Simulation summary

At the r²SCAN+rVV10 level, a PbTiO3(001) thin-film capacitor (polar tetragonal P4mm phase) with Ni-terminated NiAl(001) electrodes at zero bias (short circuit) (16 cation planes thick, ending in TiO2 below and PbO above, CsCl-type NiAl strained to fit the film, abrupt single-domain model, polarized away from the top interface, at the interface that the polarization points away from) (remark: not checked against measurements) shows a distance between the film's outermost cation plane and the first electrode plane of 2.38 angstrom, a vertical buckling in the electrode's terminating layer at the interface of 0.26 angstrom, an areal charge density σ of the nearer electrode half from Bader analysis of 1.60 e/nm², a mean Bader charge q_Bader of the film's outermost O of -1.21 e and a maximum height of the film's O atoms above its outermost cation plane of 0.37 angstrom.

According to RPBE, a 3-atom Nb cluster on bare tetragonal W2N(001), of the β-Mo2N type (lowest form found, unreacted with the surface) (remark: the same calculation in r2SCAN+rVV10 missed its lab check; rests on an intact structure that is metastable against reacting with the surface; the surface is metastable, as it has a lower form) has an Eb/n relative to isolated adatoms (positive = attractive) of 0.43 eV, a single-atom removal energy, referenced to an isolated adatom on the surface of 0.77 eV, a formation energy per metal atom (reference: bulk metal) of 0.92 eV and an energy released per atom on forming the adsorbed cluster from free gas-phase atoms (positive if exothermic) of 5.47 eV.

According to HSE06, B_Si near the Si3N4/Si(001) interface (depth in Si = 3.8 Å, relative to interface 1) (remark: one site in one model; shallow levels aren't counted) has a single stable charge state over the full range of EF in the Si gap of -1 e.

At the r²SCAN+rVV10//rev-vdW-DF2 level, the reaction Ir(hfac)(CO)2(g) + 5 HCOOH(g) → Ir(s) + 2 CO2(g) + 10 CO(g) + 5/2 H2(g) + 6 HF(g) (hfac: hexafluoroacetylacetonate) (remark: this method missed its lab check, putting depositions too far uphill) shows a reaction energy without zero-point or thermal corrections of 8.57 eV, a ΔG at 200 °C with each gas at 1 bar of -2.92 eV, a ΔG at 300 °C with each gas at 1 bar of -5.02 eV and a ΔG at 400 °C with each gas at 1 bar of -7.12 eV.

At the r²SCAN+rVV10 level, Sn_3 on Ru(0001) with 1 ML of H in fcc hollows (lowest-energy structure lying parallel to the surface) shows a shortest intracluster Sn–Sn distance of 3.16 angstrom, a shortest distance to a surface Ru atom of 2.70 angstrom, a cluster net charge from Bader analysis of 1.18 e, a net Hirshfeld spin moment of the cluster of 0.0 μ_B and an adhesion energy of the cluster to the support, without cluster relaxation energy (positive = attractive) of 5.85 eV.

According to TASK, a Si vacancy near the interface of Al2O3 on Si(001) (8.6 Å into the Si from interface 2, the lower (001) face of Si against Al2O3, at a site bonded to 4 Si) (remark: one site in one model; a nearby site is lower; a lower state of another sort isn't counted; not converged with the cell's size; the same calculation in HSE06 missed its lab check) has an ε(-1/-2) − E_VBM, Si of 0.79 eV.

According to transition-state theory with Eckart tunneling on ωB97M-V//ωB97X-D3(BJ), the gas-phase reaction EtCpRh(CO)2 + N2H4 → Rh(NH2NH)(CO)2 + EtCpH (EtCpH: 1-ethylcyclopentadiene) (remark: this method missed its lab check on rates) has a base-10 logarithm of the high-pressure-limit probability of reaction per collision at 100 °C of -23.1, a base-10 logarithm of the high-pressure-limit probability of reaction per collision at 200 °C of -19.4, a base-10 logarithm of the high-pressure-limit probability of reaction per collision at 300 °C of -17.0 and a base-10 logarithm of the high-pressure-limit probability of reaction per collision at 400 °C of -15.2.

According to HSE06-D3(BJ)//r²SCAN+rVV10, the reaction O-VCl3* + H2O → O-VCl2(OH)* + HCl (co-reactant's ligand exchange; following O-H* + VCl4 → O-VCl3* + HCl; the grafted V is bonded to one O and one OH of the surface) on α-cristobalite SiO2(101) surface with a single-silanol density of 4.9 nm⁻² (1.63 nm² slab cell) (remark: r2SCAN+rVV10 missed its lab check on barriers) has a forward reaction barrier from the adsorbed state of 0.79 eV, a transition-state energy relative to the separated reactants of -0.25 eV, an Eb,rev referenced to the adsorbed products of 0.16 eV and an energetic span δE, max(Ej − Ei) with state j after state i, desorption included of 1.13 eV.